First-principles data

At the RPBE on rescaled r2SCAN geometries level, Br interstitial migration in Al3Sc (space group Pm-3m, cubic) (in its equilibrium configuration Br kicks out a host Al atom and occupies its site) (remark: not checked against measurements; the small cell strains the saddle, raising its energy) shows a classical energy barrier to three-dimensional migration (no ZPE) of 1.37 eV and a ZPE-corrected 3D migration barrier (ZPE from r2SCAN) of 1.38 eV.